{"compound": "monoclinic Sn2Si3", "space_group": "No. 8", "system": "+1% biaxial strain in the (001) plane", "method": "PBE", "computed minimum direct band gap [eV]": 0.312}
{"compound": "tetragonal Cs2LiInI6", "space_group": "No. 123", "method": "r²SCAN+D4", "remark": "doubtful", "electronic DOS in a window of about ±0.2 eV centered on the Fermi energy [states/eV per atom]": 0.096}